Simulation summary

m-ZrO₂, Ta interstitial defect / r2SCAN / shortest Ta–O separation, defect charge -1: 2.07 Å